Computed values

[r2SCAN meta-GGA] NiMgO2 (P-6m2, No. 187) (remark: doubtful: the run may have ended in a false, metastable or unconverged electronic or spin state): near-Fermi-level density of states (DOS, window half-width ≈ 0.4 eV) = 0.311 states/eV per atom, near-E_F spin polarization = -86.85 %
[r2SCAN meta-GGA] Nb4Ba3KO12 (P4/mmm, No. 123), Cl at the O position (ClO) (site 3 of 3), 1/24 substitution: ΔE_sub = 4.48 eV
[DFT (PBEsol)] In4Sc4K8PO15 (Cm, No. 8): maximum local spin moment = 0.437 μ_B
[r2SCAN meta-GGA] (001) NiPt6Co5 surface (Immm, No. 71), thickness t = 16.9 Å: near-Fermi-level density of states (DOS, window half-width ≈ 0.2 eV) = 0.776 states/eV per atom, near-E_F spin polarization = -58.32 %, maximum local spin moment = 2.241 μ_B
[optB88-vdW] PoSbI (C2/m, No. 12), Sn at the Sb position (SnSb), 1/12 substitution (remark: doubtful: it includes the strain energy of another functional's geometry): ΔE_sub = 0.02 eV
[DFT (PBEsol)] chalcopyrite AgAlS2 (I-42d), Ru substituting for Al, 1 in 10: total spin moment per cell = 1 μ_B, maximum local spin moment = 0.501 μ_B
[DFT (PBEsol)] Ti2Cr2AlC3 (P63/mmc), Hf substituting for Ti, 25% Hf: near-Fermi-level density of states (DOS, window half-width ≈ 0.4 eV) = 0.562 states/eV per atom, near-E_F spin polarization = 22.72 %, total spin moment per cell = 4.037 μ_B, maximum local spin moment = 0.942 μ_B
[HSE06 hybrid DFT] InScRb2Cl6 (R-3, No. 148), neutral interstitial H (H_i), 30-atom cell, chemical potentials of the pure elements: ΔE_f = 1.69 eV
[r2SCAN meta-GGA] CsCl-type LuCd (Pm-3m), (110) surface, 15.3 Å film: E_vac − E_F = 3.89 eV
[r2SCAN meta-GGA] YRhPt (Imma): near-Fermi-level density of states (DOS, window half-width ≈ 0.4 eV) = 0.702 states/eV per atom
[DFT (PBEsol)] Au2Ba3Ge4, (001) slab, film thickness ~9 Å, plane indexed on the ordered lattice, Sr replacing the outermost Ba atoms: calculated energy gap = 0.00 eV
[mBEEF] spinel Mg2SiO4, Cu at the Si position (CuSi), 1/8 substitution (remark: doubtful: it includes the strain energy of another functional's geometry): ΔE_sub = 9.90 eV
[r2SCAN meta-GGA] NaCd4P3 (R-3m), (11-20) surface, 4.3 Å film: VBM depth below vacuum = 3.68 eV
[MS-PBEl] (100) SnPd2BaSb surface (P4/nmm, No. 129), thickness t = 7.0 Å (remark: doubtful: it includes the strain energy of another functional's geometry): surface energy γ = 0.75 J m⁻²
[SCAN+rVV10] GaMnTiC (P-6m2, No. 187), Si at the C position (SiC), 1/8 substitution: near-Fermi-level density of states (DOS, window half-width ≈ 0.4 eV) = 0.493 states/eV per atom, near-E_F spin polarization = 5.03 %, total spin moment per cell = 17.81 μ_B, maximum local spin moment = 3.189 μ_B
[r2SCAN+rVV10] FeHfGe (P4/nmm, No. 129): E_form = -0.41 eV per atom